DFT results

crystal & space group & system & method & remark & result \\
\hline
otherwise H-covered Si(001)-2×1 & - & band of the antisymmetric deformation of GeH3 bonded to Ge (2 modes per cell) at the reacting site after the step GeH4(g) → GeH3* + H* (at the two atoms of one dimer (bare Si and bare Ge)), 2.4 nm² cell & r2SCAN+rVV10 & the product may have lower forms & intensity-weighted band center in the harmonic approximation 877 cm⁻¹; harmonic wavenumber after deuteration (H → D) 624 cm⁻¹ \\
α-quartz SiO2 & P3221 & Al on Si's site next to C on Si's site, charge -1, C1 symmetry, local vibrational mode: the 2nd highest of 5, in a phonon gap & HSE06 at r2SCAN's lattice & its lab check passed, but had no case like this & harmonic vibrational wavenumber 990 cm⁻¹ \\